InGaZnO<sub>4</sub> in a low-density amorphous state at 5.24 g/cm³, O atom (bonded to 2 In and 1 Ga at 1.82 to 2.14 Å), quenched structure 7, no defects by LAK on r2SCAN geometries (remark: such values missed their lab check; a learned potential made the glass) -> NQCC C_Q for ¹⁷O 5.43 MHz